Compound; Space group; Case; Theory; Result
hexagonal MoSSe; P63mc, no. 186; two-dimensional crystal, 3L; PBE+D3(BJ); "mean distance to the nearest neighbour 2.446 Å; height between the outermost atoms 15.69 Å; mean spacing of the layers 6.220 Å"
(100)-oriented tetragonal BaRh2AsP surface; I4mm, no. 107; 4.0 Å thick layer; DFT (PBEsol); "mean distance to the nearest neighbour 2.471 Å; distance between the film's outermost nuclei 3.266 Å; shortest distance between two atoms 2.237 Å"
(001)-oriented monoclinic LiNbO3 surface; C2/c, no. 15; 14.7 Å thick layer; r2SCAN meta-GGA; "mean distance to the nearest neighbour 1.882 Å; distance between the film's outermost nuclei 16.04 Å; shortest distance between two atoms 1.745 Å"
(110)-oriented monoclinic KAg3Se2 surface; C2/m, no. 12; 4.2 Å thick layer; DFT (PBE); "mean distance to the nearest neighbour 2.616 Å; distance between the film's outermost nuclei 4.220 Å; shortest distance between two atoms 2.472 Å"